{"compound": "SrYIr4 intermetallic", "space_group": "F-43m, cubic", "method": "GGA-PBEsol", "ν (Hill average)": 0.339, "v_L (polycrystal) [km/s]": 4.429, "polycrystalline shear wave velocity [km/s]": 2.187, "Debye temperature Θ_D from the average sound velocity [K]": 278.8}
{"compound": "Pd7Zn", "space_group": "Fm-3m", "method": "GGA-PBEsol", "ν (Hill average)": 0.369, "v_L (polycrystal) [km/s]": 4.797, "polycrystalline shear wave velocity [km/s]": 2.183, "Debye temperature Θ_D from the average sound velocity [K]": 301.3}
{"compound": "Cu6MgAl intermetallic", "space_group": "Fm-3m, cubic", "method": "GGA-PBEsol", "ν (Hill average)": 0.349, "v_L (polycrystal) [km/s]": 5.152, "polycrystalline shear wave velocity [km/s]": 2.479, "Debye temperature Θ_D from the average sound velocity [K]": 359.1}
{"compound": "Ta3Pd intermetallic", "space_group": "Pm-3n, cubic", "method": "r²SCAN", "ν (Hill average)": 0.312, "v_L (polycrystal) [km/s]": 4.714, "polycrystalline shear wave velocity [km/s]": 2.463, "Debye temperature Θ_D from the average sound velocity [K]": 317.4}
{"compound": "NbPtGa intermetallic", "space_group": "F-43m, cubic", "method": "GGA-PBEsol", "ν (Hill average)": 0.327, "v_L (polycrystal) [km/s]": 5.041, "polycrystalline shear wave velocity [km/s]": 2.557, "Debye temperature Θ_D from the average sound velocity [K]": 325.9}
{"compound": "W2IrNi intermetallic", "space_group": "Pmm2, orthorhombic", "method": "GGA-PBEsol", "ν (Hill average)": 0.298, "v_L (polycrystal) [km/s]": 5.344, "polycrystalline shear wave velocity [km/s]": 2.865, "Debye temperature Θ_D from the average sound velocity [K]": 395.8}
{"compound": "AgTaWMo", "space_group": "Pmmm", "method": "GGA-PBEsol", "ν (Hill average)": 0.381, "v_L (polycrystal) [km/s]": 4.662, "polycrystalline shear wave velocity [km/s]": 2.047, "Debye temperature Θ_D from the average sound velocity [K]": 272.1}
{"compound": "rock-salt YAs", "space_group": "Fm-3m", "method": "GGA-PBEsol", "ν (Hill average)": 0.228, "v_L (polycrystal) [km/s]": 5.218, "polycrystalline shear wave velocity [km/s]": 3.098, "Debye temperature Θ_D from the average sound velocity [K]": 355.3}
{"compound": "magnesium yttrium sulfide (MgY3S)", "space_group": "Pm-3m, cubic", "method": "GGA-PBEsol", "ν (Hill average)": 0.241, "v_L (polycrystal) [km/s]": 5.445, "polycrystalline shear wave velocity [km/s]": 3.181, "Debye temperature Θ_D from the average sound velocity [K]": 347.1}
{"compound": "strontium ruthenium indium oxide (Sr2RuInO6)", "space_group": "Fm-3m, cubic", "method": "GGA-PBEsol", "remark": "not the ground state", "ν (Hill average)": 0.308, "v_L (polycrystal) [km/s]": 6.389, "polycrystalline shear wave velocity [km/s]": 3.366, "Debye temperature Θ_D from the average sound velocity [K]": 476.1}
{"compound": "strontium gallium oxide (Sr3GaO)", "space_group": "Pm-3m, cubic", "method": "GGA-PBEsol", "ν (Hill average)": 0.299, "v_L (polycrystal) [km/s]": 3.945, "polycrystalline shear wave velocity [km/s]": 2.114, "Debye temperature Θ_D from the average sound velocity [K]": 237.1}
{"compound": "Zn2SiS4", "space_group": "Fd-3m", "method": "PET-OMat-S (machine-learned potential)", "ν (Hill average)": 0.319, "v_L (polycrystal) [km/s]": 5.837, "polycrystalline shear wave velocity [km/s]": 3.012, "Debye temperature Θ_D from the average sound velocity [K]": 381.2}